crystal & symmetry & method & formation energy from the elements [eV/atom] & expt. \\
\hline
Al₂TaHf₃C₂ & P3m1, No. 156 & r2SCAN meta-GGA & -0.7 & - \\
Al₄Sb₃P & I4̄2m, No. 121 & r²SCAN+rVV10 & -0.3 & - \\
monoclinic copper germanium sulphide & - & r²SCAN+rVV10 & -0.4 & formation enthalpy = -213.7 kJ/mol (298 K, EMF) \\
InNiSc & Pmma, No. 51 & r2SCAN meta-GGA & -0.5 & - \\